With HSE06, we obtain for an arsenic atom occupying an yttrium lattice site (As_Y) in YAG (Y3Al5O12) a nearest-neighbor As-O distance (charge state -2) of 2.11 Å and an off-centre displacement of the As atom at charge -2 of 0.92 Å.